Simulation summary

We ran r2SCAN meta-GGA on Ti2MoWGe4Si4 (C222) and found that its mean distance from Mo to its 10 nearest neighbours is 2.715 Å.